Computed values

At the HSE12 level, Sc substituting for Fe in FeB (space group Cmcm) (1 in 12) shows an average DOS within approximately ±0.4 eV of the Fermi level of 0.211 states/eV per atom, a spin polarisation of the electronic states near the Fermi level of -8.07 %, a total spin moment per cell of 28.88 Bohr magnetons and a largest atomic spin magnetic moment of 2.971 Bohr magnetons.

According to LDA, a neutral Ti-on-Mo antisite in TiMoMn₄ (space group #216) (simulation box of 24 atoms) has an average DOS within approximately ±0.4 eV of the Fermi level of 1.464 states/eV per atom.